First-principles data

transition-state theory on optB88-vdW//r2SCAN+rVV10 predicts that the reaction HfCl4 → HfCl3* + Cl* at a full inhibitor layer of butyltrihydroxysilane (bound by Si(nBu)(OH)3 + OH* → SiC4H11O3* + H2O; 4.2 per nm²), less one molecule per cell, on amorphous HfO$_{2}$ with 6.7×10¹⁴ OH/cm² (1.19 nm² cell, gas at 10 Pa) (remark: not checked against measurements; from a constrained structure, not a true saddle; one patch of a glass that a learned potential made; other bonds change too; the inhibitors move aside, over an unknown barrier; the product can fall back, so it assumes a further step that takes 1 s; the reference layer relaxed to a lower form; the top may be a constrained point on the way into the layer; with estimated vibrations) has a log10(r$_{net}$ / s⁻¹) per site at 150 °C, competing reactions neglected of -1.7, a log10(r$_{net}$ / s⁻¹) per site at 250 °C, competing reactions neglected of -1.4 and a log10(r$_{net}$ / s⁻¹) per site at 350 °C, competing reactions neglected of -1.5.
transition-state theory on rev-vdW-DF2//r2SCAN+rVV10 gives the reaction O-H* + MoCl5 → O-MoCl4* + HCl at a full inhibitor layer of benzoic acid (bound by PhCOOH + OH* → C7H5O2* + H2O; 3.4 per nm²) on amorphous SiO$_{2}$ with 4.1×10¹⁴ OH/cm² (1.45 nm² cell, gas at 10 Pa) (remark: not checked against measurements; a higher saddle may lie on the way; one patch of a glass that a learned potential made; the slab has a lower form; with estimated vibrations) a log10(r$_{net}$ / s⁻¹) per site at 250 °C, competing reactions neglected of -24.4, a log10(r$_{net}$ / s⁻¹) per site at 400 °C, competing reactions neglected of -19.1 and a log10(r$_{net}$ / s⁻¹) per site at 550 °C, competing reactions neglected of -15.7.
transition-state theory on rev-vdW-DF2//r2SCAN+rVV10 predicts that the reaction HfCpCl3 → Hf(C5H5)Cl2* + Cl* (HfCpCl3 = trichloro(cyclopentadienyl)hafnium) at a full inhibitor layer of aniline (bound by aniline → C6H6N* + ½ H2; 2.7 per nm²) on bare tungsten(110) (1.48 nm² cell, gas at 10 Pa) (remark: not checked against measurements; from a constrained structure, not a true saddle; the product can fall back, so it assumes a further step that takes 1 s; the top may be a constrained point on the way into the layer; with estimated vibrations) has a log10(r$_{net}$ / s⁻¹) per site at 150 °C, competing reactions neglected of -7.5, a log10(r$_{net}$ / s⁻¹) per site at 250 °C, competing reactions neglected of -8.9 and a log10(r$_{net}$ / s⁻¹) per site at 350 °C, competing reactions neglected of -9.8.
transition-state theory on r2SCAN+rVV10 predicts that the reaction C5H7N2* + H2O → IMe + OH* at a full inhibitor layer of 1,3-dimethylimidazol-2-ylidene (bound by IMe → C5H7N2* + ½ H2; 3.4 per nm²) on bare copper(111) (1.48 nm² cell, gas at 10 Pa) (remark: this method missed its lab check on layers' densities and losses; the loss may only thin the layer) has a log10(r$_{net}$ / s⁻¹) per site at 150 °C, competing reactions neglected of -2.8, a log10(r$_{net}$ / s⁻¹) per site at 250 °C, competing reactions neglected of -2.2, a log10(r$_{net}$ / s⁻¹) per site at 350 °C, competing reactions neglected of -1.7 and a log10(r$_{net}$ / s⁻¹) per site at 450 °C, competing reactions neglected of -1.4.